DFT results

With LAK ΔSCF on r2SCAN geometries, we obtain for a Ta atom (bonded to 1 C at 1.95 Å and 4 N at 2.05 to 2.70 Å; bonded to the added C; 0.3 Å outside the electrode's outer plane) at C on O's site (2.2 Å into the monoclinic HfO2(001) from the electrode's outer plane) in a stack of TaN(001)/monoclinic HfO2(001)/TaN(001) (remark: atoms' shifts narrowly missed their lab check; one small model of the interface; the stack has a lower, rebuilt form) a shift in Ta 4f core-electron binding energy (CEBE) on going from TaF5 gas (vacuum-level zero) to the solid (Fermi-level zero) of -11.91 eV and a ΔBE of Ta 4f (reference: mean line inside the electrode, defect absent) of -0.04 eV.